AlInN₂ (P3m1, no. 156) | PBEsol | calculated VBM–CBM gap: 0.93 eV; vs experimental value: Al0.5In0.5N (alloy, wurtzite, P63mc): optical gap 2.56 eV (film, sputtered on sapphire, degenerate n-type 10^20-10^21 cm-3, Burstein-Moss shifted)